DFT results

We ran DFT-HSE06 on arsenic incorporated on the boron sublattice in zincblende BP (charge state +2) (remark: from a small supercell, whose images affect the defect strongly) and found that its separation between the arsenic atom and each of its 4 nearest phosphorus atoms is 2.21 Å and its As–P stretching force constant for the 4 nearest P neighbors is 13.6 eV/Å².